First-principles data

* AlPS4 in I-4, +1.5% biaxial strain in the (001) plane, other dimensions held: r2SCAN meta-GGA average nearest-neighbor distance 2.089 Å, minimum first-shell coordination distance d_min of P 2.052 Å, distance from phosphorus to the furthest atom in its first coordination sphere 2.052 Å
* LuBaO6Br in P312: TASK (remark: doubtful) hole effective mass mh* harmonically averaged over directions 4.848 m_e
* V4WNb in F-43m, on the lattice of MnWV4: MACE-MPA-0 (machine-learned potential) (remark: without LO-TO splitting) maximum zone-center phonon frequency (no LO-TO splitting) 308 cm-1
* ThSi2-type erbium disilicide: r2SCAN meta-GGA (remark: doubtful: it relaxed to a cell whose proportions differ from the given one's by over 8%) magnetization M 0.8 μ_B/atom
* WTaB in Cmcm: PET-MAD-S 1.6 (machine-learned potential) cell volume per atom 13 Å³ per atom
* GaAu2AlBa in I-4m2, on the lattice of BaMgAu2Ga: r²SCAN+D3(BJ)-ATM+SOC near-Fermi-level density of states (DOS, window half-width ≈ 0.2 eV) 0.519 states/eV per atom
* NbTaMg4N6 in C2: HISS cell volume per atom 10 Å³ per atom
* K2MgSiS4 in I-42m: r2SCAN meta-GGA mean high-frequency relative permittivity 3.796, long-wavelength index of refraction (isotropic average) 1.948, signed birefringence (nε − nω) 0.097
* copper aluminum disulfide in R-3m: r2SCAN meta-GGA highest phonon frequency at q = 0 for the cell used in the calculation 480.1 cm-1
* MoNb2Ta2P5 in P-6m2: DFT (PBEsol) elastic stiffness c33 441.8 GPa, elastic stiffness c44 202.7 GPa, Poisson's ratio from the Hill-averaged bulk and shear moduli 0.240, polycrystalline longitudinal sound velocity 6.704 km/s, transverse sound velocity vt of the polycrystalline aggregate 3.923 km/s, Debye temperature from elastic constants 522.4 K
* InCu3Au2 in P-62m: DFT (PBEsol) cell volume per atom 15 Å³ per atom
* Mo2WTaP4 in Amm2: HSEsol+SOC calculated band gap 0.0 eV